DFT results

According to r²SCAN, Zn on Zr's site in monoclinic ZrO2 (P21/c) (net spin 1 μB at charge -1 and 0 μB at charge -2) (remark: one charge is never the lowest (negative U); such barriers missed their lab check, and real ones can be far lower) has a classical capture barrier from the configuration-coordinate curves (electron capture at charge -1) of 1.10 eV.
According to DD-r²SCAN, a vacancy–beryllium defect pair (VGa–BeGa) in alpha-gallium(III) nitride (net spin 2 μB at charge -2 and 1 μB at charge -3) (remark: the pair isn't bound at some charges; from an extrapolated curve; such barriers missed their lab check, and real ones can be far lower) has a classical capture barrier from the configuration-coordinate curves (hole capture at charge -3) of 1.89 eV.
At the DD-r²SCAN level, a titanium vacancy (VTi) in rutile titania (net spin 1 μB at charge -3 and 0 μB at charge -4) (remark: one charge is never the lowest (negative U); depends on the cell's size; the host also self-traps holes; from an extrapolated curve; such barriers missed their lab check, and real ones can be far lower) shows a classical capture barrier from the configuration-coordinate curves (hole capture at charge -4) of 0.20 eV and a Marcus capture barrier (hole capture at charge -4) of 0.20 eV.
According to r²SCAN, a vacancy–zirconium defect pair (VSi–ZrSi) in low quartz (silicon dioxide) (net spin 0 μB at charge 0 and 1 μB at charge -1) (remark: a lower electronic state was found; the carrier changes its orbital on the way; one vibration describes it poorly; such barriers missed their lab check, and real ones can be far lower) has a classical capture barrier from the configuration-coordinate curves (hole capture at charge -1) of 0.00 eV.
According to r²SCAN, a hydrogen–fluorine defect pair (H_i–F_O) in α-aluminium oxide (net spin 1 μB at charge +1 and 0 μB at charge 0) (remark: one charge is never the lowest (negative U); one vibration describes it poorly; from an extrapolated curve; such barriers missed their lab check, and real ones can be far lower) has a classical capture barrier from the configuration-coordinate curves (hole capture at charge 0) of 0.02 eV.
At the r²SCAN level, a titanium–magnesium defect pair (TiHf–MgHf) in monoclinic hafnium dioxide (net spin 0 μB at charge 0 and 1 μB at charge -1, in a metastable form at charge -1) (remark: one charge is never the lowest (negative U); one vibration describes it poorly; the host also self-traps holes; such barriers missed their lab check, and real ones can be far lower) shows a classical capture barrier from the configuration-coordinate curves (hole capture at charge -1) of 0.57 eV.
At the r²SCAN level, a vacancy–nitrogen defect pair (VO–NO) in monoclinic gallia (on the O site with 4 Ga neighbours at a mean 2.01 Å and the O site with 4 Ga neighbours at a mean 2.01 Å, net spin 1 μB at charge +2 and 0 μB at charge +1, in a metastable form at charge +2) (remark: the host also self-traps holes; such barriers missed their lab check, and real ones can be far lower) shows a classical capture barrier from the configuration-coordinate curves (hole capture at charge +1) of 0.19 eV.
According to HSE06, a carbon–boron defect pair (CSi–BSi) in β-silicon nitride (No. 176) (net spin 1 μB at charge -2 and 0 μB at charge -3) (remark: the pair isn't bound at some charges; one vibration describes it poorly; such barriers missed their lab check, and real ones can be far lower) has a classical capture barrier from the configuration-coordinate curves (electron capture at charge -2) of 0.52 eV, a Marcus capture barrier (electron capture at charge -2) of 0.17 eV and a Marcus capture barrier (hole capture at charge -3) of 0.73 eV.
At the HSE06 level, Sb on Hf's site in HfSiO4 (I41/amd) (net spin 0 μB at charge +1 and 1 μB at charge 0) (remark: one charge is never the lowest (negative U); from an extrapolated curve; such barriers missed their lab check, and real ones can be far lower) shows a classical capture barrier from the configuration-coordinate curves (electron capture at charge +1) of 1.17 eV.
According to DD-r²SCAN, a substitutional ruthenium impurity at the titanium site (RuTi) in tetragonal strontium titanium oxide (No. 140) (net spin 3 μB at charge +1 and 2 μB at charge 0) (remark: the carrier changes its orbital on the way; depends on the cell's size; may include a distortion of the host itself; from an extrapolated curve; such barriers missed their lab check, and real ones can be far lower) has a classical capture barrier from the configuration-coordinate curves (electron capture at charge +1) of 0.13 eV.
At the DD-r²SCAN level, C on O's site in HfZrO4 (Pc) (on the O site with 2 Hf + 2 Zr neighbours at a mean 2.19 Å, net spin 1 μB at charge +3 and 0 μB at charge +2) (remark: it has rearranged away from the named sites; the host also self-traps holes; such barriers missed their lab check, and real ones can be far lower) shows a classical capture barrier from the configuration-coordinate curves (hole capture at charge +2) of 1.04 eV and a Marcus capture barrier (hole capture at charge +2) of 1.05 eV.
At the r²SCAN level, a substitutional hafnium impurity at the lanthanum site (HfLa) in hexagonal lanthanum(III) oxide (net spin 1 μB at charge 0 and 0 μB at charge -1, in a metastable form at charge 0) (remark: one charge is never the lowest (negative U); such barriers missed their lab check, and real ones can be far lower) shows a classical capture barrier from the configuration-coordinate curves (electron capture at charge 0) of 0.08 eV.
According to HISS, a vacancy–carbon defect pair (VAl–CN) in 2H-aluminum nitride (net spin 1 μB at charge +1 and 0 μB at charge 0, in a metastable form at charge +1) (remark: it has rearranged away from the named sites; one charge is never the lowest (negative U); the same atoms are lower as another defect; such barriers missed their lab check, and real ones can be far lower) has a classical capture barrier from the configuration-coordinate curves (electron capture at charge +1) of 2.46 eV, a Marcus capture barrier (electron capture at charge +1) of 2.23 eV and a Marcus capture barrier (hole capture at charge 0) of 0.53 eV.
At the HISS level, a bismuth–arsenic defect pair (BiGe–AsGe) in diamond-cubic germanium (No. 227) (net spin 1 μB at charge +1 and 0 μB at charge 0) (remark: one charge is never the lowest (negative U); it has rearranged away from the named sites; one vibration describes it poorly; such barriers missed their lab check, and real ones can be far lower) shows a classical capture barrier from the configuration-coordinate curves (hole capture at charge 0) of 0.04 eV.
At the DD-r²SCAN level, a nitrogen–sulfur defect pair (N_i–S_C) in 4H-silicon carbide (on the hexagonal site of C, net spin 1 μB at charge 0 and 0 μB at charge -1, in a metastable form at charge -1) (remark: one charge is never the lowest (negative U); such barriers missed their lab check, and real ones can be far lower) shows a classical capture barrier from the configuration-coordinate curves (electron capture at charge 0) of 0.01 eV and a Marcus capture barrier (electron capture at charge 0) of 0.03 eV.
According to r²SCAN, ruthenium in an interstitial position (Ru_i) in zinc-blende gallium(III) arsenide (No. 216) (net spin 0 μB at charge +2 and 1 μB at charge +1) (remark: the carrier changes its orbital on the way; from an extrapolated curve; such barriers missed their lab check, and real ones can be far lower) has a classical capture barrier from the configuration-coordinate curves (electron capture at charge +2) of 0.95 eV.